{"formula": "GdGaCl", "sg": "R-3m", "case": "temperature: 300", "xc": "Boltzmann equation in r2SCAN+rVV10", "remark": "without scattering by electrons or spins; metallic, and in good metals electrons carry most of the heat; the lattice part leaves out scattering by electrons, so may be too high", "isotropically averaged lattice contribution to the thermal conductivity at 300 K (vdW-corrected r2SCAN) [W m-1 K-1]": 6.04, "minimum over directions of the lattice thermal conductivity κl at 300 K from r2SCAN Boltzmann transport [W m-1 K-1]": 0.96, "ratio of largest to smallest principal lattice thermal conductivity at 300 K from the phonon Boltzmann equation at the r²SCAN level": 8.96}
{"formula": "CaAs2P", "sg": "P-1", "case": "temperature: 300", "xc": "Boltzmann equation in r2SCAN+rVV10", "remark": "without scattering by electrons", "isotropically averaged lattice contribution to the thermal conductivity at 300 K (vdW-corrected r2SCAN) [W m-1 K-1]": 3.4, "minimum over directions of the lattice thermal conductivity κl at 300 K from r2SCAN Boltzmann transport [W m-1 K-1]": 2.49, "ratio of largest to smallest principal lattice thermal conductivity at 300 K from the phonon Boltzmann equation at the r²SCAN level": 1.64}
{"formula": "AgCdAlTe3", "sg": "I-42d", "case": "temperature: 300", "xc": "Boltzmann equation in r2SCAN+rVV10", "isotropically averaged lattice contribution to the thermal conductivity at 300 K (vdW-corrected r2SCAN) [W m-1 K-1]": 1.6, "minimum over directions of the lattice thermal conductivity κl at 300 K from r2SCAN Boltzmann transport [W m-1 K-1]": 1.40, "ratio of largest to smallest principal lattice thermal conductivity at 300 K from the phonon Boltzmann equation at the r²SCAN level": 1.18, "mean relative phonon linewidth at 300 K (BTE, r2SCAN) [%]": 2.86, "fraction of the phonon thermal conductivity carried by interband tunneling at 300 K (r2SCAN BTE) [%]": 8.38}
{"formula": "Ag2CdSnSe3S", "sg": "Pc", "case": "temperature: 300", "xc": "Boltzmann equation in r2SCAN+rVV10", "isotropically averaged lattice contribution to the thermal conductivity at 300 K (vdW-corrected r2SCAN) [W m-1 K-1]": 0.359, "minimum over directions of the lattice thermal conductivity κl at 300 K from r2SCAN Boltzmann transport [W m-1 K-1]": 0.31, "ratio of largest to smallest principal lattice thermal conductivity at 300 K from the phonon Boltzmann equation at the r²SCAN level": 1.37, "mean relative phonon linewidth at 300 K (BTE, r2SCAN) [%]": 7.98, "fraction of the phonon thermal conductivity carried by interband tunneling at 300 K (r2SCAN BTE) [%]": 36.37}
{"formula": "Zn3BeTe4", "sg": "I-42m", "case": "temperature: 300", "xc": "Boltzmann equation in r2SCAN+rVV10", "isotropically averaged lattice contribution to the thermal conductivity at 300 K (vdW-corrected r2SCAN) [W m-1 K-1]": 15.8, "minimum over directions of the lattice thermal conductivity κl at 300 K from r2SCAN Boltzmann transport [W m-1 K-1]": 15.11, "ratio of largest to smallest principal lattice thermal conductivity at 300 K from the phonon Boltzmann equation at the r²SCAN level": 1.07, "mean relative phonon linewidth at 300 K (BTE, r2SCAN) [%]": 0.69, "fraction of the phonon thermal conductivity carried by interband tunneling at 300 K (r2SCAN BTE) [%]": 0.57}
{"formula": "cadmium telluride (CdTe)", "case": "temperature: 300", "xc": "Boltzmann equation in r2SCAN+rVV10", "isotropically averaged lattice contribution to the thermal conductivity at 300 K (vdW-corrected r2SCAN) [W m-1 K-1]": 5.4, "minimum over directions of the lattice thermal conductivity κl at 300 K from r2SCAN Boltzmann transport [W m-1 K-1]": 5.41, "ratio of largest to smallest principal lattice thermal conductivity at 300 K from the phonon Boltzmann equation at the r²SCAN level": 1.00, "mean relative phonon linewidth at 300 K (BTE, r2SCAN) [%]": 2.69, "fraction of the phonon thermal conductivity carried by interband tunneling at 300 K (r2SCAN BTE) [%]": 1.67, "experiment": "thermal conductivity = 0.0628 W/(cm K) (zincblende, approximate)"}
{"formula": "MgHgTe2", "sg": "I-42d", "case": "temperature: 300", "xc": "Boltzmann equation in r2SCAN+rVV10", "isotropically averaged lattice contribution to the thermal conductivity at 300 K (vdW-corrected r2SCAN) [W m-1 K-1]": 0.699, "minimum over directions of the lattice thermal conductivity κl at 300 K from r2SCAN Boltzmann transport [W m-1 K-1]": 0.70, "ratio of largest to smallest principal lattice thermal conductivity at 300 K from the phonon Boltzmann equation at the r²SCAN level": 1.02, "mean relative phonon linewidth at 300 K (BTE, r2SCAN) [%]": 4.98, "fraction of the phonon thermal conductivity carried by interband tunneling at 300 K (r2SCAN BTE) [%]": 12.36}
{"formula": "CdAlBiTe", "sg": "Pmn21", "case": "temperature: 300", "xc": "Boltzmann equation in r2SCAN+rVV10", "isotropically averaged lattice contribution to the thermal conductivity at 300 K (vdW-corrected r2SCAN) [W m-1 K-1]": 4.32, "minimum over directions of the lattice thermal conductivity κl at 300 K from r2SCAN Boltzmann transport [W m-1 K-1]": 3.49, "ratio of largest to smallest principal lattice thermal conductivity at 300 K from the phonon Boltzmann equation at the r²SCAN level": 1.56, "mean relative phonon linewidth at 300 K (BTE, r2SCAN) [%]": 1.20, "fraction of the phonon thermal conductivity carried by interband tunneling at 300 K (r2SCAN BTE) [%]": 0.95}
{"formula": "Cd2AsI", "sg": "I-42d", "case": "temperature: 300", "xc": "Boltzmann equation in r2SCAN+rVV10", "isotropically averaged lattice contribution to the thermal conductivity at 300 K (vdW-corrected r2SCAN) [W m-1 K-1]": 0.70, "minimum over directions of the lattice thermal conductivity κl at 300 K from r2SCAN Boltzmann transport [W m-1 K-1]": 0.68, "ratio of largest to smallest principal lattice thermal conductivity at 300 K from the phonon Boltzmann equation at the r²SCAN level": 1.02, "mean relative phonon linewidth at 300 K (BTE, r2SCAN) [%]": 6.10, "fraction of the phonon thermal conductivity carried by interband tunneling at 300 K (r2SCAN BTE) [%]": 17.00}
{"formula": "chalcopyrite copper indium sulfide", "sg": "I-42d", "case": "temperature: 300", "xc": "Boltzmann equation in r2SCAN+rVV10", "isotropically averaged lattice contribution to the thermal conductivity at 300 K (vdW-corrected r2SCAN) [W m-1 K-1]": 9.92, "minimum over directions of the lattice thermal conductivity κl at 300 K from r2SCAN Boltzmann transport [W m-1 K-1]": 9.59, "ratio of largest to smallest principal lattice thermal conductivity at 300 K from the phonon Boltzmann equation at the r²SCAN level": 1.10, "mean relative phonon linewidth at 300 K (BTE, r2SCAN) [%]": 1.72, "fraction of the phonon thermal conductivity carried by interband tunneling at 300 K (r2SCAN BTE) [%]": 1.61, "experiment": "thermal conductivity = 0.037 W/(cm K), or 3.7 W/(m K) (chalcopyrite)"}
{"formula": "InSbTe3", "sg": "P21/m", "case": "temperature: 300", "xc": "Boltzmann equation in r2SCAN+rVV10", "remark": "without scattering by electrons", "isotropically averaged lattice contribution to the thermal conductivity at 300 K (vdW-corrected r2SCAN) [W m-1 K-1]": 1.2, "minimum over directions of the lattice thermal conductivity κl at 300 K from r2SCAN Boltzmann transport [W m-1 K-1]": 0.51, "ratio of largest to smallest principal lattice thermal conductivity at 300 K from the phonon Boltzmann equation at the r²SCAN level": 3.21}
{"formula": "CuPt2Se4", "sg": "Fd-3m", "case": "temperature: 300", "xc": "Boltzmann equation in r2SCAN+rVV10", "remark": "without scattering by electrons; metallic, and in good metals electrons carry most of the heat; the lattice part leaves out scattering by electrons, so may be too high", "isotropically averaged lattice contribution to the thermal conductivity at 300 K (vdW-corrected r2SCAN) [W m-1 K-1]": 7.19, "minimum over directions of the lattice thermal conductivity κl at 300 K from r2SCAN Boltzmann transport [W m-1 K-1]": 7.19, "ratio of largest to smallest principal lattice thermal conductivity at 300 K from the phonon Boltzmann equation at the r²SCAN level": 1.00}